Simulation summary

| Crystal | Space group | Functional | Remark | Energy of mixing ΔE_mix (reference states: PdAl and CoAl, both in space group Pm-3m) [meV/atom] |
|---|---|---|---|---|
| Co2PdAl3 | P-3m1 | DFT (LDA) | doubtful | 72.86 |